Simulation summary

crystal  case  theory  remark  interatomic distance between the reacting ruthenium and sulfur atoms at the transition state [Å]  interatomic distance between the reacting ruthenium and carbon atoms at the transition state [Å]
clean Cu(111)  reaction [C4H9S]* + Ru(tmm)(CO)3 → [C4H9S]Ru(tmm)(CO)2* + CO (Ru(tmm)(CO)3 = tricarbonyl(trimethylenemethane)ruthenium) at a full inhibitor layer of diethyl sulfide (bound by Et2S → C4H9S* + ½ H2; 2.7 per nm²), in-plane cell area 1.48 nm²  r2SCAN+rVV10  an unconfirmed saddle  3.08  2.61
hydroxylated monoclinic ZrO2(-111), with 4.5 bridging OH per nm²  reaction [C4H9S]* + Ru(tmm)(CO)3 → [C4H9S]Ru(tmm)(CO)2* + CO (Ru(tmm)(CO)3 = tricarbonyl(trimethylenemethane)ruthenium) at a full inhibitor layer of butanethiol (bound by BuSH + OH* → C4H9S* + H2O; 3.0 per nm²), 1.33 nm² cell  r2SCAN+rVV10  an unconfirmed saddle  3.05  2.49